DFT results

ωB97M-V//ωB97X-D3(BJ) predicts that the gas-phase dissociation Ge(OMe)2⁻ → Ge(OMe)⁻ + OCH3 (remark: not checked against measurements) has a ΔE of dissociation at 0 K of 3.50 eV. ωB97M-V//ωB97X-D3(BJ) gives the gas-phase dissociation WO2(OiPr)2⁺ → WO2(OiPr) + OiPr⁺ (rearranged) (remark: not checked against measurements) a ΔE of dissociation at 0 K of 0.54 eV. ωB97M-V//ωB97X-D3(BJ) predicts that the gas-phase dissociation Ga(O)Me⁺ → GaO + CH3⁺ (remark: not checked against measurements) has a ΔE of dissociation at 0 K of 3.46 eV. ωB97M-V//ωB97X-D3(BJ) gives the gas-phase dissociation AlH(vinyl)⁻ → Al(vinyl)⁻ + H (remark: not checked against measurements) a ΔE of dissociation at 0 K of 2.96 eV. ωB97M-V//ωB97X-D3(BJ) predicts that the gas-phase dissociation AsH2(OtBu)⁻ → AsH(OtBu) + H⁻ (remark: not checked against measurements; the ion is at best metastable) has a ΔE of dissociation at 0 K of 1.84 eV. ωB97M-V//ωB97X-D3(BJ) predicts that the gas-phase dissociation Hacac⁻ → CH3CCHC(O)CH3⁻ + OH (parent molecule: acetylacetone (enol)) (remark: not checked against measurements; more diffuse functions might bind the anion more; the ion is at best metastable; a dipole-bound anion wouldn't show in this basis) has a ΔE of dissociation at 0 K of 3.49 eV. ωB97M-V//ωB97X-D3(BJ) gives the gas-phase reaction NiS⁻ → Ni⁻ + S (remark: not checked against measurements; a ground state's spin is unsure) a ΔE of dissociation at 0 K of 4.15 eV. ωB97M-V//ωB97X-D3(BJ) gives the gas-phase reaction InFCl2⁻ → InCl2 + F⁻ (remark: not checked against measurements) a ΔE of dissociation at 0 K of 3.58 eV.